Compound & System & Functional & Remark & Result \\
\hline
a-InGaZnO$_4$ obtained at a quenching rate of 270 K ps⁻¹ & O atom (bonded to 1 Ga and 3 Zn; 2.50 Å from the defect) at interstitial H (charge +1; as a hydroxyl; nearest metals Ga at 2.5 Å, Ga at 2.6 Å, Ga at 2.7 Å, In at 2.8 Å and Zn at 2.8 Å) & r2SCAN meta-GGA & not checked against measurements; a learned potential made the glass; without the cell's charged background, about 0.2 eV higher per unit of positive charge; with the core hole its sign may differ & initial-state O 1s binding-energy shift (relative to its element's mean in the defect-free film) -0.71 eV; initial-state O 1s binding-energy shift (relative to the same atom without the defect) 0.03 eV \\
amorphous In-Ga oxide (In:Ga = 1:1) & O atom (bonded to 3 In and 1 Ga; 3.31 Å from the defect) at interstitial H (charge -1; as H on metal; nearest metals In at 1.8 Å, Ga at 2.1 Å, In at 2.3 Å, Ga at 3.3 Å and In at 3.4 Å) & r2SCAN meta-GGA & not checked against measurements; a learned potential made the glass; usually not the lowest form at this charge; without the cell's charged background, about 0.2 eV higher per unit of positive charge; with the core hole its sign may differ & initial-state O 1s binding-energy shift (relative to its element's mean in the defect-free film) -0.42 eV; initial-state O 1s binding-energy shift (relative to the same atom without the defect) 0.01 eV \\
amorphous GaZnO_x (Ga/Zn = 5/1) & O atom (bonded to 3 Ga; 3.06 Å from the defect) at interstitial H (charge -1; as H on metal; nearest metals Ga at 1.6 Å, Ga at 2.4 Å, Ga at 2.9 Å, Ga at 3.0 Å and Zn at 3.1 Å) & r2SCAN meta-GGA & not checked against measurements; a learned potential made the glass; usually not the lowest form at this charge; without the cell's charged background, about 0.2 eV higher per unit of positive charge; with the core hole its sign may differ & initial-state O 1s binding-energy shift (relative to its element's mean in the defect-free film) 0.00 eV; initial-state O 1s binding-energy shift (relative to the same atom without the defect) -0.04 eV \\
amorphous In-Ga-Zn oxide (In:Ga:Zn = 3:1:2) & O atom (bonded to 1 Ga and 2 Zn; to 1 In, 1 Ga and 2 Zn without the defect; 3.08 Å from the defect) at an O vacancy (charge 0; the missing O was bonded to 1 In, 1 Ga and 2 Zn; nearest metals In at 1.4 Å, Zn at 1.8 Å, Zn at 2.6 Å, Ga at 3.0 Å and Ga at 3.6 Å) & r2SCAN meta-GGA & not checked against measurements; a learned potential made the glass; with the core hole its sign may differ & initial-state O 1s binding-energy shift (relative to its element's mean in the defect-free film) -0.48 eV; initial-state O 1s binding-energy shift (relative to the same atom without the defect) -0.26 eV \\
amorphous multicomponent oxide with In, Ga and Zn cations in a mole ratio of 4:2:3 & O atom (bonded to 3 In and 1 Zn; 3.64 Å from the defect) at an O vacancy holding two H (charge +2; as one H on metal and a hydroxyl; the missing O was bonded to 3 In; nearest metals In at 2.1 Å, In at 2.5 Å, Zn at 2.8 Å, In at 2.9 Å and Zn at 3.4 Å) & r2SCAN meta-GGA & not checked against measurements; a learned potential made the glass; without the cell's charged background, about 0.2 eV higher per unit of positive charge; with the core hole its sign may differ & initial-state O 1s binding-energy shift (relative to its element's mean in the defect-free film) -0.09 eV; initial-state O 1s binding-energy shift (relative to the same atom without the defect) 0.11 eV \\
amorphous multicomponent oxide with In, Ga and Zn cations in a mole ratio of 2:1:2 & O atom (bonded to 2 In, 1 Ga and 1 Zn; to 3 In and 1 Ga without the defect; 3.30 Å from the defect) at an O vacancy holding one H (charge -1; as H on metal; the missing O was bonded to 1 In, 1 Ga and 2 Zn; nearest metals Ga at 1.5 Å, In at 1.9 Å, Zn at 2.2 Å, In at 3.0 Å and In at 3.6 Å) & r2SCAN meta-GGA & not checked against measurements; a learned potential made the glass; metals trap two of the electrons, and in HSE06 such forms are almost never as stable as charge +1; without the cell's charged background, about 0.2 eV higher per unit of positive charge; with the core hole its sign may differ & initial-state O 1s binding-energy shift (relative to its element's mean in the defect-free film) -0.28 eV; initial-state O 1s binding-energy shift (relative to the same atom without the defect) -0.14 eV \\
amorphous InGaO_x (In/Ga = 1/2) & O atom (bonded to 1 In and 2 Ga; 2.85 Å from the defect) at an O vacancy (charge +2; the missing O was bonded to 4 Ga; nearest metals Ga at 2.1 Å, Ga at 2.1 Å, Ga at 2.1 Å, Ga at 2.2 Å and Ga at 3.3 Å) & r2SCAN meta-GGA & not checked against measurements; a learned potential made the glass; without the cell's charged background, about 0.2 eV higher per unit of positive charge; with the core hole its sign may differ & initial-state O 1s binding-energy shift (relative to its element's mean in the defect-free film) 0.23 eV; initial-state O 1s binding-energy shift (relative to the same atom without the defect) -0.15 eV \\
amorphous multicomponent oxide with In, Ga and Zn cations in a mole ratio of 2:1:1 & O atom (bonded to 3 Ga; 3.34 Å from the defect) at an O vacancy (charge 0; the missing O was bonded to 2 Ga and 1 Zn; nearest metals Ga at 1.4 Å, Ga at 1.5 Å, Zn at 2.1 Å, Ga at 2.8 Å and Ga at 3.7 Å) & r2SCAN meta-GGA & not checked against measurements; a learned potential made the glass; with the core hole its sign may differ & initial-state O 1s binding-energy shift (relative to its element's mean in the defect-free film) 0.56 eV; initial-state O 1s binding-energy shift (relative to the same atom without the defect) 0.12 eV \\
amorphous In-Ga-Zn oxide (In:Ga:Zn = 4:1:1) & O atom (bonded to 3 In; 3.24 Å from the defect) at an O vacancy holding two H (charge 0; as two H on metals; the missing O was bonded to 4 In; nearest metals In at 2.2 Å, In at 2.2 Å, In at 2.2 Å, In at 2.3 Å and In at 3.7 Å) & r2SCAN meta-GGA & not checked against measurements; a learned potential made the glass; includes a lasting rearrangement of the glass; with the core hole its sign may differ & initial-state O 1s binding-energy shift (relative to its element's mean in the defect-free film) -0.10 eV; initial-state O 1s binding-energy shift (relative to the same atom without the defect) 0.09 eV \\
amorphous Al$_2$O$_3$/amorphous InGaZn$_4$O$_7$ heterostructure & model's only O atom bonded to one Al, one In and one Zn in the amorphous InGaZn4O7 in a stack & PBEsol on HSE06 geometries & atoms' shifts narrowly missed their lab check; one small model of the interface & initial-state O 1s binding-energy shift (relative to the mean line inside the amorphous InGaZn4O7) -0.20 eV \\
amorphous InZnO_x (In/Zn = 1/2) & O atom (bonded to 4 Zn; 2.87 Å from the defect) at interstitial H (charge -1; as a hydroxyl; nearest metals Zn at 2.5 Å, Zn at 2.5 Å, Zn at 2.6 Å, Zn at 2.6 Å and In at 2.7 Å) & r2SCAN meta-GGA & not checked against measurements; a learned potential made the glass; it may ionize in a larger cell; metals trap two of the electrons, and in HSE06 such forms are almost never as stable as charge +1; without the cell's charged background, about 0.2 eV higher per unit of positive charge; with the core hole its sign may differ & initial-state O 1s binding-energy shift (relative to its element's mean in the defect-free film) -0.18 eV; initial-state O 1s binding-energy shift (relative to the same atom without the defect) -0.60 eV \\
amorphous InZnO_x (In/Zn = 1/1) & O atom (bonded to 1 In and 3 Zn; 2.42 Å from the defect) at interstitial H (charge +1; as a hydroxyl; nearest metals Zn at 2.3 Å, Zn at 2.5 Å, In at 2.6 Å, Zn at 2.9 Å and In at 2.9 Å) & r2SCAN meta-GGA & not checked against measurements; a learned potential made the glass; without the cell's charged background, about 0.2 eV higher per unit of positive charge; with the core hole its sign may differ & initial-state O 1s binding-energy shift (relative to its element's mean in the defect-free film) 0.35 eV; initial-state O 1s binding-energy shift (relative to the same atom without the defect) 0.12 eV \\
amorphous In-Ga-Zn oxide (In:Ga:Zn = 1:1:4) & O atom (bonded to 1 Ga and 3 Zn; 3.64 Å from the defect) at an O vacancy (charge +2; the missing O was bonded to 1 Ga and 3 Zn; nearest metals Zn at 2.2 Å, Zn at 2.4 Å, Ga at 2.4 Å, Zn at 2.6 Å and Ga at 3.1 Å) & r2SCAN meta-GGA & not checked against measurements; a learned potential made the glass; without the cell's charged background, about 0.2 eV higher per unit of positive charge; with the core hole its sign may differ & initial-state O 1s binding-energy shift (relative to its element's mean in the defect-free film) 0.28 eV; initial-state O 1s binding-energy shift (relative to the same atom without the defect) -0.37 eV \\
amorphous InZnO_x (In/Zn = 1/3) & O atom (bonded to 1 In and 3 Zn; 3.77 Å from the defect) at an O vacancy holding one H (charge -1; as H on metal; the missing O was bonded to 1 In and 3 Zn; nearest metals Zn at 1.5 Å, Zn at 1.8 Å, In at 2.0 Å, Zn at 2.5 Å and Zn at 3.1 Å) & r2SCAN meta-GGA & not checked against measurements; a learned potential made the glass; it may ionize in a larger cell; metals trap two of the electrons, and in HSE06 such forms are almost never as stable as charge +1; without the cell's charged background, about 0.2 eV higher per unit of positive charge; with the core hole its sign may differ & initial-state O 1s binding-energy shift (relative to its element's mean in the defect-free film) -0.16 eV; initial-state O 1s binding-energy shift (relative to the same atom without the defect) -0.15 eV \\
amorphous GaZnO_x (Ga/Zn = 1/2) & O atom (neighbours Zn at 1.94 Å (which has 4 O), Zn at 1.99 Å (4 O), Zn at 2.00 Å (4 O), Zn at 2.00 Å (4 O)), defect-free, melt-quenched sample 2 & r2SCAN meta-GGA & not checked against measurements; a learned potential made the glass & initial-state O 1s binding-energy shift (relative to its element's mean in the defect-free film) 0.12 eV \\
amorphous multicomponent oxide with In, Ga and Zn cations in a mole ratio of 1:3:2 & O atom (bonded to 2 Ga and 1 Zn; 3.22 Å from the defect) at an O vacancy (charge +2; the missing O was bonded to 1 In and 2 Ga; nearest metals Ga at 2.3 Å, In at 2.3 Å, Ga at 2.8 Å, Ga at 3.2 Å and Ga at 3.2 Å) & r2SCAN meta-GGA & not checked against measurements; a learned potential made the glass; without the cell's charged background, about 0.2 eV higher per unit of positive charge; with the core hole its sign may differ & initial-state O 1s binding-energy shift (relative to its element's mean in the defect-free film) 0.07 eV; initial-state O 1s binding-energy shift (relative to the same atom without the defect) -0.29 eV \\
amorphous InGaO_x (In/Ga = 3/1) & O atom (bonded to 1 In and 2 Ga; to 2 In and 2 Ga without the defect; 2.57 Å from the defect) at an O vacancy holding one H (charge +1; as H on metal; the missing O was bonded to 1 In and 2 Ga; nearest metals Ga at 1.7 Å, In at 2.2 Å, Ga at 2.4 Å, Ga at 2.7 Å and Ga at 3.5 Å) & r2SCAN meta-GGA & not checked against measurements; a learned potential made the glass; without the cell's charged background, about 0.2 eV higher per unit of positive charge; with the core hole its sign may differ & initial-state O 1s binding-energy shift (relative to its element's mean in the defect-free film) 0.69 eV; initial-state O 1s binding-energy shift (relative to the same atom without the defect) 0.23 eV \\
amorphous multicomponent oxide with In, Ga and Zn cations in a mole ratio of 1:2:1 & O atom (bonded to 2 In and 2 Zn; 2.48 Å from the defect) at interstitial H (charge -1; as H on metal; nearest metals Zn at 1.8 Å, In at 1.9 Å, Zn at 2.8 Å, Ga at 3.0 Å and Zn at 3.2 Å) & r2SCAN meta-GGA & not checked against measurements; a learned potential made the glass; usually not the lowest form at this charge; includes a lasting rearrangement of the glass; without the cell's charged background, about 0.2 eV higher per unit of positive charge; with the core hole its sign may differ & initial-state O 1s binding-energy shift (relative to its element's mean in the defect-free film) -0.23 eV; initial-state O 1s binding-energy shift (relative to the same atom without the defect) -0.26 eV \\
amorphous In-Ga-Zn oxide (In:Ga:Zn = 5:1:3) & O vacancy holding two H (charge +2) & r2SCAN meta-GGA & not checked against measurements; a learned potential made the glass; without the cell's charged background, about 0.2 eV higher per unit of positive charge; with the core hole its sign may differ; some sites include a lasting rearrangement of the glass & initial-state O 1s binding-energy shift (averaged over the O other than a hydroxyl's within 4 Å of the defect, relative to the same atoms without it, mean over 4 sites) 0.14 eV; initial-state O 1s binding-energy shift (averaged over the O other than a hydroxyl's within 4 Å of the defect, relative to the same atoms without it, lowest of 4 sites) 0.08 eV; initial-state O 1s binding-energy shift (averaged over the O other than a hydroxyl's within 4 Å of the defect, relative to the same atoms without it, highest of 4 sites) 0.22 eV \\
amorphous multicomponent oxide with In, Ga and Zn cations in a mole ratio of 10:1:1 & O atom (bonded to 4 In; 3.45 Å from the defect) at interstitial H (charge -1; as H on metal; nearest metals In at 1.9 Å, In at 2.2 Å, In at 2.5 Å, In at 3.4 Å and In at 3.6 Å) & r2SCAN meta-GGA & not checked against measurements; a learned potential made the glass; usually not the lowest form at this charge; includes a lasting rearrangement of the glass; without the cell's charged background, about 0.2 eV higher per unit of positive charge; with the core hole its sign may differ & initial-state O 1s binding-energy shift (relative to its element's mean in the defect-free film) 0.25 eV; initial-state O 1s binding-energy shift (relative to the same atom without the defect) 0.12 eV \\
amorphous multicomponent oxide with In, Ga and Zn cations in a mole ratio of 1:3:6 & O atom (bonded to 1 In and 3 Zn; to 2 In and 2 Zn without the defect; 3.64 Å from the defect) at interstitial H (charge -1; as a hydroxyl; nearest metals Zn at 2.4 Å, Zn at 2.5 Å, Zn at 2.6 Å, Ga at 2.6 Å and Zn at 3.0 Å) & r2SCAN meta-GGA & not checked against measurements; a learned potential made the glass; metals trap two of the electrons, and in HSE06 such forms are almost never as stable as charge +1; includes a lasting rearrangement of the glass; without the cell's charged background, about 0.2 eV higher per unit of positive charge; with the core hole its sign may differ & initial-state O 1s binding-energy shift (relative to its element's mean in the defect-free film) -0.36 eV; initial-state O 1s binding-energy shift (relative to the same atom without the defect) -0.19 eV \\
amorphous multicomponent oxide with In, Ga and Zn cations in a mole ratio of 3:2:1 & O atom (bonded to 2 Ga and 1 Zn; 2.65 Å from the defect) at an O vacancy holding one H (charge +1; as H on metal; the missing O was bonded to 3 In and 1 Ga; nearest metals Ga at 2.1 Å, In at 2.2 Å, In at 2.3 Å, In at 2.6 Å and Zn at 3.6 Å) & r2SCAN meta-GGA & not checked against measurements; a learned potential made the glass; without the cell's charged background, about 0.2 eV higher per unit of positive charge; with the core hole its sign may differ & initial-state O 1s binding-energy shift (relative to its element's mean in the defect-free film) -0.12 eV; initial-state O 1s binding-energy shift (relative to the same atom without the defect) 0.26 eV \\
amorphous InZnO_x (In/Zn = 2/1) & O atom (bonded to 4 In; 3.12 Å from the defect) at an O vacancy (charge +2; the missing O was bonded to 3 In and 1 Zn; nearest metals Zn at 1.9 Å, In at 2.3 Å, In at 2.6 Å, In at 2.7 Å and In at 3.2 Å) & r2SCAN meta-GGA & not checked against measurements; a learned potential made the glass; without the cell's charged background, about 0.2 eV higher per unit of positive charge; with the core hole its sign may differ & initial-state O 1s binding-energy shift (relative to its element's mean in the defect-free film) -0.02 eV; initial-state O 1s binding-energy shift (relative to the same atom without the defect) 0.17 eV \\
amorphous In-Zn oxide (In:Zn = 1:5) & O atom (bonded to 4 Zn; 3.39 Å from the defect) at an O vacancy (charge 0; the missing O was bonded to 1 In and 4 Zn; nearest metals Zn at 1.7 Å, Zn at 1.7 Å, In at 2.3 Å, Zn at 2.3 Å and Zn at 2.4 Å) & r2SCAN meta-GGA & not checked against measurements; a learned potential made the glass; it may ionize in a larger cell; with the core hole its sign may differ & initial-state O 1s binding-energy shift (relative to its element's mean in the defect-free film) -0.06 eV; initial-state O 1s binding-energy shift (relative to the same atom without the defect) 0.09 eV \\
amorphous multicomponent oxide with In, Ga and Zn cations in a mole ratio of 2:3:1 & O atom (bonded to 1 In and 2 Ga; 3.88 Å from the defect) at interstitial H (charge -1; as H on metal; nearest metals In at 1.8 Å, In at 2.1 Å, Ga at 2.9 Å, In at 3.0 Å and Ga at 3.4 Å) & r2SCAN meta-GGA & not checked against measurements; a learned potential made the glass; usually not the lowest form at this charge; without the cell's charged background, about 0.2 eV higher per unit of positive charge; with the core hole its sign may differ & initial-state O 1s binding-energy shift (relative to its element's mean in the defect-free film) -0.46 eV; initial-state O 1s binding-energy shift (relative to the same atom without the defect) -0.19 eV \\
amorphous InGaO_x (In/Ga = 1/5) & O atom (bonded to 1 In and 2 Ga; 3.50 Å from the defect) at interstitial H (charge -1; as H on metal; nearest metals Ga at 1.7 Å, Ga at 1.8 Å, Ga at 2.3 Å, Ga at 2.8 Å and In at 3.3 Å) & r2SCAN meta-GGA & not checked against measurements; a learned potential made the glass; usually not the lowest form at this charge; without the cell's charged background, about 0.2 eV higher per unit of positive charge; with the core hole its sign may differ & initial-state O 1s binding-energy shift (relative to its element's mean in the defect-free film) -0.08 eV; initial-state O 1s binding-energy shift (relative to the same atom without the defect) -0.09 eV \\